DFT results

compound	symmetry	case	method	result
Al2MgSe4	R-3m	2D sheet, N = 2 layers	LDA	average electron effective mass 0.16 m_0
Al4CdIn2La	P4/mmm	-	r2SCAN	calculated density 5.260 g/cc; average nearest-neighbor distance ⟨d_NN⟩ 2.836 Å; cell parameter a 4.798 Å; c-axis lattice parameter 8.076 Å; average distance from In to its 5 nearest neighbors 2.733 Å